* Si (space group Fd-3m), in tension along [221], other stresses relaxed: DFT (r2SCAN) relative change in volume ΔV/V_0 under 15% tensile strain 9.3 %, relative change in volume ΔV/V_0 under 17.5% tensile strain 10.5 %, relative change in volume ΔV/V_0 under 20% tensile strain 11.7 %, relative change in volume ΔV/V_0 under 22.5% tensile strain 12.3 %, relative change in volume ΔV/V_0 under 25% tensile strain 13.4 %, relative change in volume ΔV/V_0 under 27.5% tensile strain 19.0 %
* α-AlF₃(011̄2) at the hexacoordinated surface site, ligand transfer F* + Hacac → acac* + HF, which hands acac to a top Al atom (originally bonded to 6 F), 1.92 nm² cell: transition-state theory on ωB97M-V//r2SCAN+rVV10 (remark: r2SCAN+rVV10 missed its lab check on barriers; a lower path may exist; the barrier may be largely the molecule's release from another site) log10 of the surface reaction rate constant in s⁻¹ at 150 °C, from the adsorbed state -12.2, log10 of the surface reaction rate constant in s⁻¹ at 250 °C, from the adsorbed state -7.4, log10 of the surface reaction rate constant in s⁻¹ at 350 °C, from the adsorbed state -4.2